Simulation summary

formula, space group, functional, result
Y8RuZn2, C2/m, r2SCAN, magnetization M 0.08 Bohr magnetons per atom
Y3AlGe3, Cmcm, r2SCAN, EFG tensor eigenvalue Vzz for Al -2.19 ×10²¹ V/m²; EFG asymmetry parameter η at the Al site 0.37; Al quadrupolar coupling constant CQ (absolute value) 7.78 MHz; highest ν_NQR(Al) 2.27 MHz
NiPd4Ag intermetallic, P4/mmm, r2SCAN, 450 nm reflectance 60 %; 550 nm reflectance 65 %; 633 nm reflectance 68 %; 650 nm reflectance 69 %
chinleite-(Nd) (NaNd(SO4)2·H2O), -, r2SCAN, EFG tensor eigenvalue Vzz for Na -0.83 ×10²¹ V/m²; EFG asymmetry parameter η at the Na site 0.38; Na quadrupolar coupling constant CQ (absolute value) 2.08 MHz; highest ν_NQR(Na) 1.06 MHz; EFG tensor eigenvalue Vzz for H 4.16 ×10²¹ V/m²; EFG asymmetry parameter η at the H site 0.12
LiAcCl4 (lithium actinium chloride), I41/a, r2SCAN+rVV10, average Bader volume per Li atom 3.7 Å^3; average Bader volume per Ac atom 23.2 Å^3; average Bader volume per Cl atom 32.0 Å^3
NaTlMgCl6 (sodium thallium magnesium chloride), P-31c, r2SCAN+rVV10, mean atomic volume 24.6 Å^3/atom
BaBiO(BO3), Pnma, r2SCAN, mean Bader charge on barium atoms 1.65 e; mean Bader charge on bismuth atoms 1.79 e; mean Bader charge on boron atoms 2.39 e; mean Bader charge on oxygen atoms -1.46 e
Ca3Cu2Ga9 intermetallic, Immm, r2SCAN, Cu 3d orbital occupancy per atom 9.7; occupied Cu 3d band center relative to the Fermi level -3.47 eV; Ga 4s orbital occupancy per atom 1.1; occupied Ga 4s band center relative to the Fermi level -6.85 eV; Ga 4p orbital occupancy per atom 2.5; occupied Ga 4p band center relative to the Fermi level -3.40 eV
Ba2Au6GaBi intermetallic, C2/m, r2SCAN, Im ε_inter at ħω = 0.5 eV 72; Im ε_inter at ħω = 0.75 eV 50; Im ε_inter at ħω = 1 eV 33; Im ε_inter at ħω = 1.25 eV 28; Im ε_inter at ħω = 1.5 eV 24; Im ε_inter at ħω = 2 eV 14
CoRbAsF6, P1, r2SCAN+U, depth of the opposite-spin VBM below the overall VBM 0.73 eV; fully spin-polarised energy range at the bottom of the conduction band 0.79 eV
LaNiZn3 intermetallic, Cmcm, r2SCAN, unscreened Drude ħω_p 4.32 eV; lowest principal unscreened plasma frequency 3.59 eV; lowest bulk plasmon energy 12.78 eV; localised surface plasmon Q factor (−ε1/ε2) for 633 nm light 0.35; fraction of incident sunlight absorbed by an opaque specimen 34 %; daylight transmittance of a 10 nm film 24 %
Gd3CmZr4O14, R-3m, r2SCAN, Gd local moment 6.86 μ_B; magnetic moment per Cm site -6.40 μ_B